{"compound": "amorphous Ga-Zn mixed oxide with a molar Ga-to-Zn ratio of 1:5", "system": "Zn atom (bonded to 4 O at 1.91 to 2.16 Å) (the higher in coupling of 2 such), sample 6, generated by quenching, no defect introduced", "method": "r2SCAN with semicore states", "remark": "such values missed their lab check; a learned potential made the glass; the sign means little, as η is near 1", "C_Q(⁶⁷Zn) [MHz]": 31.3}
{"compound": "amorphous Ga-Zn mixed oxide with a molar Ga-to-Zn ratio of 1:1", "system": "Zn atom (bonded to 4 O; 3.65 Å from the defect) at interstitial H (charge -1; as H on metal; nearest metals Zn at 1.6 Å, Zn at 1.8 Å, Ga at 2.9 Å, Zn at 3.2 Å and Zn at 3.3 Å)", "method": "r2SCAN", "remark": "such values missed their lab check; a learned potential made the glass; usually not the lowest form at this charge", "C_Q(⁶⁷Zn) [MHz]": 20.3, "quadrupolar asymmetry parameter ηQ": 0.33}
{"compound": "amorphous In-Zn mixed oxide with a molar In-to-Zn ratio of 1:2", "system": "Zn atom (bonded to 4 O; 2.32 Å from the defect) at interstitial H (charge +1; as a hydroxyl; nearest metals Zn at 2.3 Å, Zn at 2.5 Å, Zn at 2.5 Å, In at 2.6 Å and Zn at 2.7 Å)", "method": "LAK on r2SCAN geometries", "remark": "such values missed their lab check; a learned potential made the glass", "C_Q(⁶⁷Zn) [MHz]": -14.7}
{"compound": "amorphous Ga-Zn oxide (Ga:Zn = 1:2)", "system": "Zn atom (bonded to 4 O; 2.80 Å from the defect) at interstitial H (charge +1; as a hydroxyl; nearest metals Zn at 2.5 Å, Zn at 2.5 Å, Zn at 2.5 Å, Zn at 2.8 Å and Zn at 2.8 Å)", "method": "HSE06 on r2SCAN geometries", "remark": "such values missed their lab check; a learned potential made the glass", "C_Q(⁶⁷Zn) [MHz]": -16.7}